Q: What does HSE06 hybrid DFT give for Y3Au3Ag3Al2Ga (Imm2) (+1.2% uniaxial strain along [001])?
A: The density of states within about 0.4 eV of the Fermi energy is 0.307 states/eV per atom.

Q: What does HSE06 hybrid DFT give for Sn2SiGe2 (Imm2)?
A: The density of states within about 0.4 eV of the Fermi energy is 0.034 states/eV per atom and the mixing energy relative to Sn2Si3 and Sn2Ge3 in the Imm2 structure is 2.841 meV per atom.

Q: What does GGA-PBEsol give for rubidium fluoride (RbF2) (I4/mmm) (remark: doubtful: the average over energy may be far from the value at the Fermi level itself, and can even change the other way)?
A: The density of states within about 0.4 eV of the Fermi energy is 0.845 states/eV per atom.

Task: estimate the r2SCAN meta-GGA result for the Nb-Cu-Rh compound Nb2CuRh (C2/m).
Answer: density of states within about 0.4 eV of the Fermi energy 0.736 states/eV per atom, highest phonon frequency at q = 0 for the cell used in the calculation 271.8 cm-1 and mixing energy relative to NbRh and NbCu in the P2/m structure -28.00 meV per atom

Task: estimate the AM05 result for CN2Ta2Ti (Ama2).
Answer: density of states within about 0.4 eV of the Fermi energy 0.419 states/eV per atom

Q: What does MS1 give for GeLa2Ni8Si (Immm)?
A: The density of states within about 0.4 eV of the Fermi energy is 0.612 states/eV per atom.

Q: What does WC give for the Pd-Au-Ni-Sn compound PdAuNi2Sn8 (I4/mmm)?
A: The density of states within about 0.4 eV of the Fermi energy is 0.445 states/eV per atom.

Q: What does GGA-PBEsol give for Ba4CuPt2Sb4Zn (Imm2) (uniaxial strain ε = -1% along [001])?
A: The density of states within about 0.4 eV of the Fermi energy is 0.278 states/eV per atom, the energy relative to the unstrained structure is 0.772 meV per atom and the σ_uniaxial (tensile > 0) is -0.926 GPa.

Q: What does r2SCAN meta-GGA give for NiSe (Fm-3m)?
A: The density of states within about 0.4 eV of the Fermi energy is 0.711 states/eV per atom and the highest phonon frequency at q = 0 for the cell used in the calculation is 182.5 cm-1.

Task: estimate the r2SCAN meta-GGA result for Sr3YSi4 (Cm).
Answer: density of states within about 0.4 eV of the Fermi energy 0.508 states/eV per atom and mixing energy relative to YSi and SrSi in the Cmcm structure 76.96 meV per atom

Task: estimate the MS-PBEl result for Ti (P6/mmm).
Answer: density of states within about 0.4 eV of the Fermi energy 1.062 states/eV per atom

Task: estimate the r2SCAN meta-GGA result for yttrium ruthenium phosphide (YRu6P4) (P-6m2).
Answer: density of states within about 0.4 eV of the Fermi energy 0.435 states/eV per atom

Q: What does GGA-PBEsol give for As4Cd3HgSb4 (R3m)?
A: The density of states within about 0.4 eV of the Fermi energy is 0.385 states/eV per atom, the highest phonon frequency at q = 0 for the cell used in the calculation is 170.2 cm-1 and the mixing energy relative to HgSbAs and CdSbAs in the R3m structure is 2.231 meV per atom.

Task: estimate the rev-vdW-DF2 result for ClFMg2O8Ru2 (Cm).
Answer: density of states within about 0.4 eV of the Fermi energy 0.501 states/eV per atom, spin polarisation near the Fermi level 38.53 % and maximum local spin moment 0.492 Bohr magnetons

Q: What does AM05 give for CrMoSi4C6 (P3m1)?
A: The density of states within about 0.4 eV of the Fermi energy is 0.285 states/eV per atom, the spin polarisation near the Fermi level is 14.34 % and the maximum local spin moment is 1.838 Bohr magnetons.

Task: estimate the rMS-RPBEl result for zirconium molybdenum nitride (Zr5MoN6) (P-3m1).
Answer: density of states within about 0.4 eV of the Fermi energy 0.437 states/eV per atom

Q: What does DFT-LDA give for the Sc-Co-Zn compound Sc3Co2Zn (P4/mmm)?
A: The density of states within about 0.4 eV of the Fermi energy is 0.662 states/eV per atom and the maximum local spin moment is 0.000 Bohr magnetons.

Task: estimate the DFT-LDA result for the Mo-W-Pt compound Mo3W3Pt2 (C2).
Answer: density of states within about 0.4 eV of the Fermi energy 0.809 states/eV per atom

Q: What does DFT-LDA give for the Zr-Ti-Sn compound Zr5TiSn2 (I4/mmm)?
A: The density of states within about 0.4 eV of the Fermi energy is 1.172 states/eV per atom.

Task: estimate the HSE06 hybrid DFT result for the Y-Ag-Zn compound YAgZn (P-6m2) (at the lattice parameters of YAgAl).
Answer: density of states within about 0.4 eV of the Fermi energy 0.575 states/eV per atom

Q: What does HSE06 hybrid DFT give for the Ti-Mo-Cu compound Ti3MoCu2 (P4/mmm)?
A: The density of states within about 0.4 eV of the Fermi energy is 0.809 states/eV per atom.

Task: estimate the DFT-LDA result for the Co-Rh-Ni-Cd compound Co2RhNi3Cd6 (Immm).
Answer: density of states within about 0.4 eV of the Fermi energy 1.172 states/eV per atom and maximum local spin moment 0.000 Bohr magnetons

Task: estimate the HSE06 hybrid DFT result for Sc6Ir3Ni2Pd (Cmmm).
Answer: density of states within about 0.4 eV of the Fermi energy 0.387 states/eV per atom and mixing energy relative to Sc2IrPd and Sc2IrNi in the P4/mmm structure 8.232 meV per atom

Q: What does r2SCAN meta-GGA give for the Ag-Pt-Cu-Al compound AgPt3Cu2Al2 (Fmmm)?
A: The density of states within about 0.4 eV of the Fermi energy is 0.261 states/eV per atom and the highest phonon frequency at q = 0 for the cell used in the calculation is 284.7 cm-1.

Task: estimate the HSE06 hybrid DFT result for CaLaRhPd (C2).
Answer: density of states within about 0.4 eV of the Fermi energy 0.283 states/eV per atom

Q: What does optB88-vdW give for infinite-layer LaNiO2?
A: The density of states within about 0.4 eV of the Fermi energy is 0.326 states/eV per atom and the maximum local spin moment is 0.000 Bohr magnetons.

Task: estimate the r2SCAN meta-GGA result for Mn4BC (I422).
Answer: density of states within about 0.4 eV of the Fermi energy 1.104 states/eV per atom and highest phonon frequency at q = 0 for the cell used in the calculation 635.4 cm-1

Q: What does r2SCAN+D3(BJ)-ATM give for magnesium yttrium gallium silicide (MgY3GaSi) (I4/mmm)?
A: The density of states within about 0.4 eV of the Fermi energy is 0.622 states/eV per atom and the mixing energy relative to MgY3Ga2 and MgY3Si2 in the P4/mmm structure is 8.297 meV per atom.

Q: What does r2SCAN+D3(BJ) give for S7SeSn2Ta2 (P3m1) (uniaxial strain ε = +1.5% along [11-20])?
A: The density of states within about 0.4 eV of the Fermi energy is 0.310 states/eV per atom, the energy relative to the unstrained structure is 2.046 meV per atom and the σ_uniaxial (tensile > 0) is 1.993 GPa.

Q: What does r2SCAN meta-GGA give for Sc2HgAl (P4/mmm)?
A: The density of states within about 0.4 eV of the Fermi energy is 0.667 states/eV per atom and the highest phonon frequency at q = 0 for the cell used in the calculation is 293.1 cm-1.

Q: What does HSE06 hybrid DFT give for the Y-Ag-Ga compound YAg2Ga2 (Fmmm)?
A: The density of states within about 0.4 eV of the Fermi energy is 0.421 states/eV per atom.

Q: What does vdW-DF3-opt1 give for HgMgPbSnTe4 (P2/m)?
A: The density of states within about 0.4 eV of the Fermi energy is 0.325 states/eV per atom.